Simulation summary

- cubic scandium trialuminide (Pm-3m, no. 221), randomly distributed substitutional Ta on Sc sites, 2.9 per 100 lattice sites, or 12% of the Sc sites, atoms at rest, averaged over directions: LDA + Kubo-Greenwood on PBEsol geometries (remark: the extrapolation to zero broadening is over 20% unsure) electrical resistivity in the T → 0 limit 13.6 μΩ-cm, residual resistivity per unit defect concentration 4.7 μΩ cm per % of sites
- cubic copper (Fm-3m, no. 225), randomly distributed substitutional Cl on Cu sites, 5.8 per 100 lattice sites, atoms at rest, averaged over directions: LDA + Kubo-Greenwood on PBEsol geometries electrical resistivity in the T → 0 limit 50.7 μΩ-cm, residual resistivity per unit defect concentration 8.8 μΩ cm per % of sites
- Ir36Ta24N40 in the amorphous state, melt-quenched, atoms at rest: LDA + Kubo-Greenwood on PBEsol geometries (remark: the same calculation in r2SCAN missed its lab check on glasses; the true value may be far higher, owing to localization; some light atoms bonded to each other; its elements have begun to separate, so it may depend on the cell's size; not fully relaxed; a learned potential made the glass) residual (temperature-independent) part of the resistivity 341 μΩ-cm
- Ir (Fm-3m), randomly placed Ga atoms on Ir sites, 2.9 per 100 lattice sites, atoms at rest, averaged over directions: LDA + Kubo-Greenwood on PBEsol geometries electrical resistivity in the T → 0 limit 11.4 μΩ-cm, residual resistivity per unit defect concentration 4.0 μΩ cm per % of sites